Calculated properties

crystal; symmetry; method; remark; highest optical phonon frequency at Γ [cm-1]
BaAu2P4; I4/mmm; PET-OMat-S (machine-learned potential); without LO-TO splitting; 436
CaAsO2Cl; P21/m; r2SCAN; without LO-TO splitting; 717